First-principles data

MACE-MPA-0+D3(BJ) (machine-learned potential) predicts that CsRbGeBr4 (space group No. 107) (ε_biax = +2% in the (110) plane) has an energy difference ΔE with respect to the unstrained lattice of 2.479 meV per atom and a mean in-plane stress σ_∥ (positive = tensile) of 0.493 GPa.

DFT (r2SCAN) gives MgPO3 (space group No. 148) a V/N of 9.4 Å^3/atom.